When the samarium aluminum sulfide Sm2AlS (Cmcm) is calculated with Boltzmann equation in r2SCAN, the r2SCAN BTE coherent share of κ_lat at 300 K is 1.82 % and the average relative linewidth ⟨Γ/ω⟩ at 300 K from the r2SCAN phonon Boltzmann equation is 1.13 %. When intermetallic Y2Ir2Sn (Immm) (start: r²SCAN) is calculated with G₀W₀@r2SCAN, the G0W0 quasiparticle lifetime of electrons 2 eV above the Fermi level is 5.6 fs, the inelastic mean free path of electrons at 2 eV from one-shot GW is 2.2 nm, the hot-hole lifetime at 2 eV (G0W0) is 5.3 fs, the G0W0 hole inelastic mean free path at 2 eV is 1.5 nm and the inelastic mean free path of electrons at 5 eV from one-shot GW is 0.55 nm. We ran HSE on the lead scandium selenide PbSc2Se4 (Pnma) and found that its net magnetization is 0.0 Bohr magnetons per atom. We ran HSE on MnLi2GeO4 (Pmn21) and found that its Λ at κ_cum/κ_L = 0.5 (HSE06 phonon BTE, 300 K) is 50.2 nm and its fraction of the scattering of heat-carrying phonons arising from four-phonon (4ph) processes in an HSE06 Boltzmann transport calculation at 300 K is 4.9 %. We ran Boltzmann equation in r2SCAN+U+rVV10, with V's mass set to 24.3 on Mg2VCl6 (C2/m) (temperature: 300, mass of: V, mass: 24.3) and found that its lattice thermal conductivity anisotropy ratio κ_max/κ_min at 300 K (BTE, r2SCAN+U, one element's mass changed) is 9.08, its mean fractional linewidth ⟨Γ/ω⟩ at T = 300 K from the phonon BTE (r2SCAN+U, one element assigned a different mass) is 1.60 %, its fraction of κ_L due to wave-like tunneling at 300 K from the r2SCAN+U Boltzmann transport equation with one element's atomic mass altered is 3.00 %, its four-phonon scattering fraction for heat-carrying phonons at 300 K (BTE, r2SCAN+U, one element's mass changed) is 8.0 % and its phonon MFP at 50% κ_L accumulation at 300 K from the r2SCAN+U BTE with the atomic mass of one element modified is 21.0 nm. When SrZn (Cmcm) is calculated with r²SCAN, the G is 10 GPa and the Young's modulus is 26 GPa. We ran r²SCAN on the (211) face of 3C-germanium carbide (remark: may be polar) and found that its γ_surf is 2.6 J/m2. When Sr5Ba2B4S13 (C2/c) is calculated with HSE, the net magnetization is 0.0 Bohr magnetons per atom. When Li2SrBr4 (Pnma) is calculated with r2SCAN+rVV10, the G is 15 GPa and the Young's modulus is 38 GPa. When PbSb2Te4 (R-3m) is calculated with HSE, the calculated minimum direct energy gap is 0.42 eV. We ran an optimally tuned hybrid (PBE-based) on the silver zinc gallium telluride AgZnGaTe3 (Cm) and found that its tuned short-range Fock exchange fraction α is 29.8 % and its spatial spread of the Wannier orbital on which the hybrid functional is tuned is 3.25 Å². When SrSiF6 (R-3m) is calculated with G₀W₀@r2SCAN, the calculated smallest direct gap from G₀W₀, neglecting the electron–hole interaction is 12.96 eV. When the (116) face of intermetallic Zr2Zn (I4/mmm) is calculated with r2SCAN+rVV10, the vacuum work function is 3.6 eV. When the lanthanum nitride La6N5 (C2/m) is calculated with r²SCAN, the G is 54 GPa and the Young's modulus is 134 GPa. We ran r²SCAN on intermetallic Ho2HgPb3 (Cmmm) and found that its width of the hyperbolic energy window is 0.00 eV, its C* (CIE L*C*h) is 3, its L* colour parameter is 83, its colour coordinate a* is 1, its b* (yellowness/blueness) is 3 and its smallest principal value of ħω_p is 4.80 eV. When the barium tin oxide BaSn3O4 (R3m) is calculated with HISS, the calculated HISS band gap is 2.13 eV and the calculated difference between the lowest direct and fundamental band gaps (E_dir − E_g) in HISS is 0.00 eV. When the (20-3) face of MoGeAs (C2/m) is calculated with r²SCAN, the vacuum work function is 4.8 eV. When intermetallic Sc2ZrCo (Pnma) is calculated with GGA-PBEsol, the incompressibility is 87 GPa. We ran r²SCAN on intermetallic YAgAl2 (Cmcm) and found that its plasma frequency anisotropy ω_p,mid/ω_p,max along the principal axes is 0.93, its solar absorptance of a flat surface is 44 %, its luminous transmittance in daylight (10 nm film) is 19 %, its negative of the ratio of the real to the imaginary part of the permittivity at 633 nm is 0.00, its power reflection coefficient at 633 nm is 57 % and its reflectance difference between polarizations at 633 nm is 8 points. When CaVO2 (R-3m) (temperature: 300) is calculated with Boltzmann equation in the hybrid HSE06 (remark: without scattering by spins), the direction-averaged lattice thermal conductivity κ_lat at 300 K from the HSE06 phonon BTE is 27.79 W/(m K), the phonon thermal conductivity κ_ph in the direction where it is lowest, from the Boltzmann equation with HSE06 at 300 K is 23.81 W/(m K) and the HSE06 Boltzmann-transport lattice thermal conductivity anisotropy (highest/lowest direction) at 300 K is 1.25. We ran phonons at Γ and the response to a field (r2SCAN+rVV10) on ZnAg2GeTe4 (I-4) and found that its DC dielectric constant specified in the AMSET settings is 13.7 and its effective polar optical phonon energy is 19 meV. We ran r²SCAN on the calcium lanthanum nitride Ca2LaN (P4/nmm) and found that its volumetric mass density is 3.31 g/cm³, its energy relative to competing phases is 38 meV/atom, its cohesive energy per atom is 3.95 eV per atom and its N(E_F) is 0.59 per eV per atom. We ran r²SCAN on the calcium bismuth fluoride Ca2BiF (P21/c) and found that its average volume per atom is 26 Å³/atom. When ZrGa2-type Al2Ti is calculated with r²SCAN, the formation energy per atom is -0.5 eV per atom. We ran r²SCAN on the indium aluminum nitride In3AlN4 (Pmn21) and found that its volumetric mass density is 6.30 g/cm³, its energy relative to competing phases is 16 meV/atom and its cohesive energy per atom is 4.21 eV per atom. When yttrium disulfide (YS2) (C2/m) is calculated with HSE, the calculated minimum direct energy gap is 3.15 eV, the bandgap calculated with spin–orbit coupling (SOC) is 2.86 eV, the volumetric mass density is 3.71 g/cm³ and the energy relative to competing phases is 9 meV/atom. As measured, YS2 (phase not stated) has a density of 4.35 g/cm³ (x-ray). When intermetallic Fe7Ga (I4/mmm) is calculated with r2SCAN+DMFT at 600 K with a fixed double counting, paramagnetic, with an assumed rate for phonons, the DMFT resistivity at 600 K is 120 μΩ·cm and the S (DMFT, 600 K) is -4.1 uV/K. When the (31-2) face of intermetallic Sr3Zn2Bi4 (C2/m) is calculated with r2SCAN+rVV10, the γ_surf is 0.6 J/m2. We ran r2SCAN+rVV10 on CdKGeAs2 (P-1) and found that its formation energy per atom is -0.4 eV per atom. When the (210) face of intermetallic MgHfIr2 (Fm-3m) is calculated with r²SCAN, the vacuum work function is 3.9 eV. When the terbium tin sulfide Tb2SnS5 (Pbam) is calculated with HSE06 with spin-orbit coupling where it matters, at 300 K (remark: without spin-orbit coupling), the conduction-band DOS effective mass from HSE06 is 0.27 m_0. We ran HSE on Sc2GeTe4 (C2/m) and found that its 300 K lattice thermal conductivity (LTC) along a from the Peierls–Boltzmann equation using HSE06 is 0.78 W/(m K), its κ_L along b at 300 K (BTE, HSE06) is 1.04 W/(m K), its κ_L,c (300 K, BTE, HSE06) is 0.84 W/(m K), its Λ at κ_cum/κ_L = 0.5 (HSE06 phonon BTE, 300 K) is 7.9 nm, its isotopically pure mean κ_L at 300 K (HSE06, BTE) is 0.89 W/(m K) and its Γ_4ph/Γ_total of heat-carrying phonons (HSE06, 300 K) is 16.25 %.